DFT results

Mo (space group Im-3m), r2SCAN structure | LAK | areal ballistic conductance for transport normal to the (001) plane 1.19 ×10¹⁵ S/m² | areal ballistic conductance for transport normal to the (110) plane 1.11 ×10¹⁵ S/m² | areal ballistic conductance for transport normal to the (111) plane 1.16 ×10¹⁵ S/m²
PdPb2 (space group I4/mcm), r2SCAN structure | LAK | areal ballistic conductance for transport normal to the (001) plane 0.576 ×10¹⁵ S/m² | areal ballistic conductance for transport normal to the (100) plane 0.619 ×10¹⁵ S/m² | areal ballistic conductance for transport normal to the (110) plane 0.611 ×10¹⁵ S/m² | areal ballistic conductance for transport normal to the (101) plane 0.606 ×10¹⁵ S/m² | areal ballistic conductance for transport normal to the (111) plane 0.603 ×10¹⁵ S/m²
tetragonal Lu<sub>2</sub>Ni<sub>2</sub>In intermetallic (space group P4/mbm, no. 127), r2SCAN lattice parameters and atomic positions | r²SCAN | areal ballistic conductance for transport normal to the (001) plane 0.500 ×10¹⁵ S/m² | areal ballistic conductance for transport normal to the (100) plane 0.405 ×10¹⁵ S/m² | areal ballistic conductance for transport normal to the (110) plane 0.426 ×10¹⁵ S/m² | areal ballistic conductance for transport normal to the (101) plane 0.520 ×10¹⁵ S/m² | areal ballistic conductance for transport normal to the (111) plane 0.530 ×10¹⁵ S/m²
ZrMoSi (space group Pnma), r2SCAN structure, axes b < a < c | LAK | areal ballistic conductance for transport normal to the (111) plane 0.306 ×10¹⁵ S/m²
orthorhombic HfP<sub>2</sub> (hafnium phosphide) (space group Pnma, no. 62), r2SCAN-relaxed structure, b < a < c | PBEsol | areal ballistic conductance for transport normal to the (001) plane 0.0810 ×10¹⁵ S/m² | areal ballistic conductance for transport normal to the (100) plane 0.155 ×10¹⁵ S/m² | areal ballistic conductance for transport normal to the (010) plane 0.114 ×10¹⁵ S/m² | areal ballistic conductance for transport normal to the (110) plane 0.127 ×10¹⁵ S/m² | areal ballistic conductance for transport normal to the (101) plane 0.138 ×10¹⁵ S/m² | areal ballistic conductance for transport normal to the (011) plane 0.112 ×10¹⁵ S/m²
cubic Li<sub>2</sub>PdIn intermetallic (space group F-43m, no. 216) | TASK (remark: not checked against measurements) | areal ballistic conductance for transport normal to the (001) plane 0.841 ×10¹⁵ S/m² | areal ballistic conductance for transport normal to the (110) plane 0.801 ×10¹⁵ S/m² | areal ballistic conductance for transport normal to the (111) plane 0.824 ×10¹⁵ S/m² | average Sharvin conductance per unit area over all plane orientations 0.821 ×10¹⁵ S/m²
hexagonal YZnGe (yttrium zinc germanide) (space group P6<sub>3</sub>/mmc, no. 194), r2SCAN lattice parameters and atomic positions | r²SCAN | areal ballistic conductance for transport normal to the (0001) plane 0.133 ×10¹⁵ S/m² | areal ballistic conductance for transport normal to the (10-10) plane 0.205 ×10¹⁵ S/m² | areal ballistic conductance for transport normal to the (11-20) plane 0.204 ×10¹⁵ S/m² | areal ballistic conductance for transport normal to the (10-11) plane 0.204 ×10¹⁵ S/m²
HfSn (space group P213), r2SCAN structure | PBEsol (remark: the lattice has imaginary phonons at 295 K in one or more functionals) | areal ballistic conductance for transport normal to the (001) plane 0.479 ×10¹⁵ S/m² | areal ballistic conductance for transport normal to the (110) plane 0.475 ×10¹⁵ S/m² | areal ballistic conductance for transport normal to the (111) plane 0.482 ×10¹⁵ S/m²